First-principles data

1. Be3Se2S [Imm2, #44]: DD-r2SCANH with spin-orbit coupling excess of the smallest direct bandgap over the fundamental bandgap at the DD-r2SCANH level 0.26 eV
2. Mg4Se3S [I-42m, #121]: DD-r2SCANH with spin-orbit coupling excess of the smallest direct bandgap over the fundamental bandgap at the DD-r2SCANH level 0.00 eV
3. InCrNbO7 [P-3]: DD-r2SCANH with spin-orbit coupling excess of the smallest direct bandgap over the fundamental bandgap at the DD-r2SCANH level 0.08 eV
4. AgLa2CsSe4 [Cmcm, #63]: DD-r2SCANH with spin-orbit coupling excess of the smallest direct bandgap over the fundamental bandgap at the DD-r2SCANH level 0.09 eV
5. AlMgCaPN4 [I-4, #82]: DD-r2SCANH excess of the smallest direct bandgap over the fundamental bandgap at the DD-r2SCANH level 0.43 eV
6. α-Al2O3 [R-3c, #167]: DD-r2SCANH excess of the smallest direct bandgap over the fundamental bandgap at the DD-r2SCANH level 0.00 eV
7. KLiBaCaH6 [F-43m]: DD-r2SCANH with spin-orbit coupling excess of the smallest direct bandgap over the fundamental bandgap at the DD-r2SCANH level 0.05 eV
8. CsAsO3 [P21/c]: DD-r2SCANH with spin-orbit coupling excess of the smallest direct bandgap over the fundamental bandgap at the DD-r2SCANH level 0.11 eV
9. TlBaBiWO6 [R3]: DD-r2SCANH with spin-orbit coupling excess of the smallest direct bandgap over the fundamental bandgap at the DD-r2SCANH level 0.07 eV
10. CuLaS2 [P21/c, #14]: DD-r2SCANH with spin-orbit coupling excess of the smallest direct bandgap over the fundamental bandgap at the DD-r2SCANH level 0.00 eV
11. SmLuO2I2 [P4mm]: DD-r2SCANH (remark: 4f levels left out) excess of the smallest direct bandgap over the fundamental bandgap at the DD-r2SCANH level 0.39 eV
12. AlLiC [R-3m, #166]: DD-r2SCANH excess of the smallest direct bandgap over the fundamental bandgap at the DD-r2SCANH level 0.90 eV